Computed values

| Formula | System | Theory | Remark | Closest approach of the molecule's O to any surface Ti atom [angstrom] | Closest approach of the molecule's C to any surface Ti atom [angstrom] | z-position of the precursor Ru relative to the top heavy atom of the undisturbed layer [angstrom] | net Bader charge of the adsorbed molecule [e] |
|---|---|---|---|---|---|---|---|
| bare TiN(100) | tricarbonyl(trimethylenemethane)ruthenium adsorbed on a full inhibitor layer of (dimethylamino)dimethyl(octyl)silane (bound by SiMe2(nOct)(NMe2) → SiC12H28N* + ½ H2; 1.1 per nm²), less one molecule per cell,, 1.78 nm² cell | r²SCAN+rVV10 | its electronic state is in doubt | 2.17 | 2.12 | -1.7 | -1.23 |